Calculated properties

At the CCSD(T)//ωB97X-D3(BJ) level, the gas-phase bond fission of OsO3F yielding OsO2F + O (remark: not checked against measurements; some of this molecule's thresholds have a large triples correction) shows a ΔE_diss(0 K) of 3.77 eV.
At the DD-r2SCAN level, interstitial H in C [Fd-3m] (net spin 0 μB at charge +1 and 1 μB at charge 0) (remark: such values missed their lab check) shows an energy released on relaxing charge state +1 from the equilibrium geometry of charge state 0 to its own of 0.21 eV, a Huang–Rhys factor on the q = +1 potential energy surface, starting from the q = 0 structure of 2.9, an energy of the effective phonon mode at charge +1, 1D configuration coordinate for the +1/0 transition of 73 meV, an energy released on relaxing charge state 0 from the equilibrium geometry of charge state +1 to its own of 0.96 eV, a Huang–Rhys factor on the q = 0 potential energy surface, starting from the q = +1 structure of 8.2 and an energy of the effective phonon mode at charge 0, 1D configuration coordinate for the +1/0 transition of 117 meV.
According to r2SCAN+rVV10, antimony cluster (n = 4) on a monolayer WSe2 support (most stable cluster geometry obtained, surface reaction not included) (remark: this method missed its lab check) has a cluster binding energy per atom vs. separated adatoms on the surface (positive = bound) of 2.16 eV, an adatom detachment energy (one atom, final state an isolated adatom) of 3.59 eV, a mean adsorption energy per atom relative to free atoms (positive = exothermic) of 2.41 eV and a fragmentation energy, N → 2 + 2 atoms, both fragments adsorbed of 3.30 eV.
According to r2SCAN+rVV10, one K atom on a free-standing trigonal-prismatic (1H) WSe2 monolayer missing one Se atom from its upper face (remark: not checked against measurements) has an energy barrier for penetration through the sheet from above, measured from the landing site of 8.59 eV and a penetration barrier from below, relative to the landing site of 8.05 eV.
According to transition-state theory on rev-vdW-DF2//r2SCAN+rVV10, the reaction HfCl4 → HfCl3* + Cl* at a full inhibitor layer of diethyl sulfide (bound by Et2S → C2H5S* + C2H5*; 2.7 per nm²), less one molecule per cell, on clean W(110) (surface cell area 1.48 nm², p = 10 Pa) (remark: not checked against measurements; with estimated vibrations) has an Arrhenius activation energy of the reaction from the adsorbed state at 250 °C of 0.39 eV, a log k (base 10, k in s⁻¹) for the surface reaction from the adsorbed state at 250 °C of 9.4, a log10 of the reverse rate constant in s⁻¹ at 250 °C of 11.7 and a log10 of the site-normalized forward reaction rate in s⁻¹ at 250 °C, treating the reaction as irreversible of 4.1.
At the transition-state theory on r2SCAN+rVV10 level, the reaction OH* + H2 → H* + H2O on Mo native oxide, modeled as a-MoO3 with 4.1 OH/nm² (surface cell area 1.46 nm², p = 10 Pa) (remark: this method missed its lab check on barriers; a higher saddle may lie on the way; a lower path may exist; one patch of a glass that a learned potential made; other bonds change too) shows a log10 of the site-normalized net reaction rate in s⁻¹ at 150 °C, with competing channels neglected of -17.2, a log10 of the site-normalized net reaction rate in s⁻¹ at 250 °C, with competing channels neglected of -12.6, a log10 of the site-normalized net reaction rate in s⁻¹ at 350 °C, with competing channels neglected of -9.6 and a log10 of the site-normalized net reaction rate in s⁻¹ at 450 °C, with competing channels neglected of -7.4.
At the DFT-r2SCAN level, an O atom (bonded to 2 Ga; 3.07 Å from the defect) at an O vacancy holding one H (charge +1; as H on metal; the missing O was bonded to 4 Ga; nearest metals Ga at 1.8 Å, Ga at 2.1 Å, Ga at 2.2 Å, Ga at 2.3 Å and Ga at 3.4 Å) in amorphous Ga2O3 (remark: not checked against measurements; a learned potential made the glass; without the cell's charged background, about 0.2 eV higher per unit of positive charge; with the core hole its sign may differ) shows an initial-state ΔBE(O 1s) vs. the O mean in the defect-free film of -0.90 eV and a defect-induced initial-state shift in the O 1s binding energy of the same atom of 0.17 eV.
At the ωB97X-D3(BJ) level, the [MoOF4···HOSiH2OSiH2OH]‡ transition state on the gas-phase pathway to MoO(OSiH2OSiH2OH)F3 + HF (singlet path; path: proton relay through the neighboring OH; second reactant: a molecular model of a pair of neighbouring silanols; surface modeled: silica) shows a d(Mo–F) of the breaking bond of 2.09 Å, a MBO of the breaking Mo–F bond of 0.49, a H-O distance (shorter breaking bond) of 1.05 Å, a H-O Mayer bond order (shorter breaking bond) of 0.74, a H-O distance (longer breaking bond) of 1.29 Å and a H-O Mayer bond order (longer breaking bond) of 0.35.
At the PBE0-D3(BJ)//ωB97X-D3(BJ) level, the gas-phase dissociation Cu(PMe3) → Cu + PMe3 (remark: not checked against measurements) shows a ΔE_diss(0 K) of 0.87 eV.
According to RPBE, a 2-atom Mo cluster on bare C54-TiSi2(001) (most stable cluster geometry obtained, surface reaction not included) (remark: the same calculation in r2SCAN+rVV10 missed its lab check; rests on an intact structure that is metastable against reacting with the surface; the thin slab distorts; the surface is metastable, as it has a lower form) has a cluster binding energy per atom vs. separated adatoms on the surface (positive = bound) of 0.35 eV, an adatom detachment energy (one atom, final state an isolated adatom) of 0.71 eV, an E/atom above the bulk metal of 1.49 eV and a mean adsorption energy per atom relative to free atoms (positive = exothermic) of 4.16 eV.
At the r2SCAN+rVV10 level, tetragonal P42/nmc Hf0.5Zr0.5O2 with Ti substituting 18.8% of the cations (fully relaxed, single Hf13Zr13Ti6O64 SQS) (remark: the tetragonal cell is distorted, and is tetragonal only on average; the cell is held, and may deform if free) shows an effective polar phonon frequency of 214 cm⁻¹.
According to CCSD(T)//ωB97X-D3(BJ), the gas-phase ion-pair formation e⁻ + TiMe2 → TiMe⁺ + CH3⁻ + e⁻ (remark: not checked against measurements) has an E_th (thermochemical, 0 K) of 9.14 eV.
According to DFT-HSE06, a Si vacancy near the Si3N4/Si(001) interface (1.1 Å into the Si from interface 2, at a site bonded to 2 N + 2 Si) (remark: one site in one model; one charge is only metastable; includes a wider rearrangement of the stack; not converged with the cell's size; this method missed its lab check; includes rebonding) has a vertical CTL (+1 → 0) referenced to the Si VBM of 0.40 eV, a reorganisation energy released in charge state 0 after vertical charge transition from +1 of 0.95 eV and a ΔQ between the relaxed geometries of charge states +1 and 0 of 22.0 amu^½ Å.
According to RPBE//r2SCAN+rVV10, the reaction Zr* + 4 F* + 3 Hhfac(g) → Zr vacancy + ZrF(hfac)3(g) + 3 HF(g) at a top Zr atom (originally bonded to 6 F) on β-ZrF4(-111) (1.80 nm² cell) (remark: r2SCAN+rVV10 missed its lab check on which materials etch) has an overall ΔE per removed atom of 1.41 eV.
At the B3LYP-D4/C-PCM with no outer waters level, [Zn(SO4)2(H2O)4]²⁻ dissolved in water (octahedral, singlet, ligand bound by 2 sulfuryl O; ligand, in any protonation state: sulfate) shows a bond length r(O-H) at the H bearing the most positive charge of 0.970 Å, a ZPE correction of 352.4 kJ/mol and a Zn coordination number of 6.
At the ωB97M-V//ωB97X-D3(BJ) level, the gas-phase dissociation SnMe3Ph⁺ → SnMe2Ph + CH3⁺ (remark: not checked against measurements) shows a 0 K dissociation energy of 4.29 eV.
At the r2SCAN ΔSCF level, O on the N site (ON) in orthorhombic disilicon dinitride oxide (Si2N2O) [Cmc21] (charge -1, atom: O with 2 Si at 1.59 to 1.70 Å, part of the defect) (remark: such values missed their lab check) shows an O 1s core-level shift relative to the perfect crystal of -1.88 eV, an O 1s initial-state CLS vs. defect-free bulk of -1.70 eV and a core-hole screening component of the oxygen 1s XPS chemical shift vs. the defect-free crystal of -0.18 eV.
According to HSE06 on r2SCAN geometries, an O atom (bonded to 1 In, 1 Ga and 2 Zn at 1.83 to 2.22 Å) in amorphous phase of In-Ga-Zn-O with 2:1:1 cation stoichiometry (quenched sample no. 7, free of defects) (remark: such values missed their lab check; a learned potential made the glass) has a ¹⁷O quadrupole coupling constant (C_Q) of 2.19 MHz.
According to r2SCAN+rVV10, a free-standing (101) film of 8 cation layers cut from polar orthorhombic (Pca21) HfO2 (polar axis c, at -1.5% biaxial strain, bare, faces named by its polarization as cut) (remark: not checked against measurements; the film left that phase as it relaxed, and what it became depends on the search; the k-mesh can miss a band edge) has an ionisation energy E_I on the P+ side of 6.91 eV, an IP (P⁻ surface) of 6.90 eV, a depth of the conduction band minimum below the vacuum level of the positive polar face of 2.57 eV, an EA of the negatively polarized surface of 2.57 eV and a computed energy band gap (counting any surface states) of 4.34 eV.
According to PBEsol ΔSCF on r2SCAN geometries, the O-Si pair (O_i–Si_N) in beta-silicon nitride (charge -3, on the N site with 3 Si at 1.73 to 1.74 Å, atom: Si with 4 Si at 2.22 to 2.48 Å, 1 O at 2.70 Å and 3 N at 2.78 to 2.88 Å, part of the defect) (remark: such values missed their lab check; the frozen core may make Si's shifts 10 to 20% too large) has a Si 2p core-level shift relative to the perfect crystal of -6.07 eV.
At the PBE0-D3(BJ) level, the gas-phase reaction Ga(OiPr) → Ga(OH) + propene (remark: not checked against measurements) shows a one-step activation enthalpy at 298 K of 256.6 kJ/mol and a one-step activation entropy at 298 K and 1 bar of 6 J/(mol K).
At the DFT-r2SCAN level, an O atom (bonded to 3 Ga; 3.47 Å from the defect) at an O vacancy holding two H (charge +2; as one H on metal and a hydroxyl; the missing O was bonded to 4 Ga; nearest metals Ga at 1.8 Å, Ga at 2.0 Å, Ga at 2.2 Å, Ga at 2.2 Å and Ga at 3.3 Å) in amorphous indium-gallium oxide (1:2 In:Ga) (remark: not checked against measurements; a learned potential made the glass; without the cell's charged background, about 0.2 eV higher per unit of positive charge; with the core hole its sign may differ) shows an initial-state ΔBE(O 1s) vs. the O mean in the defect-free film of 0.82 eV and a defect-induced initial-state shift in the O 1s binding energy of the same atom of 0.23 eV.
At the LAK on r2SCAN geometries level, an O atom (bonded to 2 In and 2 Ga; 2.71 Å from the defect) at an O vacancy (charge 0; the missing O was bonded to 1 In and 2 Ga; nearest metals Ga at 1.2 Å, In at 1.9 Å, Ga at 2.1 Å, Ga at 3.3 Å and Zn at 3.4 Å) in amorphous phase of In-Ga-Zn-O with 2:1:2 cation stoichiometry (remark: such values missed their lab check; a learned potential made the glass; it may ionize in a larger cell) shows a ¹⁷O quadrupole coupling constant (C_Q) of -2.91 MHz.
At the HSE06 on r2SCAN geometries level, a Ga atom (bonded to 4 O at 1.82 to 1.87 Å) (the lower in coupling of 2 such) in amorphous phase of In-Ga-Zn-O with 1:1:2 cation stoichiometry (quenched sample no. 6, free of defects) (remark: such values missed their lab check; a learned potential made the glass) shows a ⁷¹Ga QCC (C_Q) of -6.5 MHz.